formula; case; functional; remark; result
clean wz-ZnO(10-10) surface; "Si atom (in C4H13N2Si; bonded to H and 2 N, and to O of the surface) of the adsorbed product of the step SiH(NMe2)3 → SiH(NMe2)2* + NMe2*, adsorbate coverage of 0.75 per nm²"; r2SCAN+rVV10; the product may have lower forms; "interatomic distance between bonded Si and H atoms 1.47 Å; minimum bond distance r_min(Si–N) 1.70 Å; longest Si–N bond 1.81 Å; d(Si–O_surf) 1.64 Å; perpendicular height above the outermost heavy atom of the adsorbate-free substrate 1.7 Å"
bare Pt(111); "Si atom (in H3NSi3; bonded to H and N, and to 3 Pt of the surface; one of 3 alike) of reacted trisilylamine (split into H3NSi3 (on Pt) and 6 × H (on Pt)), coverage 0.94 per nm²"; r2SCAN+rVV10; other products may be lower; "interatomic distance between bonded Si and H atoms 1.48 Å; interatomic distance between bonded Si and N atoms 1.80 Å; shortest Si–Pt_surf bond distance 2.30 Å; length of the longest bond from silicon to surface platinum 2.70 Å; perpendicular height above the outermost heavy atom of the adsorbate-free substrate 1.9 Å"